Within DFT (PBE), K2TiAs2 (Ibam, orthorhombic) (remark: without LO-TO splitting) is found to have a highest-frequency Γ mode without LO–TO splitting of 360 cm⁻¹.

Within PET-OMat-S (machine-learned potential), Ga2SbAs (P3m1, trigonal) is found to have a formation energy per atom of -0.20 eV per atom.

Within rev-vdW-DF2, SnMoSe4 (P-3m1) is found to have a calculated VBM–CBM gap of 0.00 eV.

Mo2SSe2Te (P3m1) (+1% biaxial strain in the (0001) plane) was studied in rev-vdW-DF2, where its cell volume per atom equals 21.2 Å3/atom.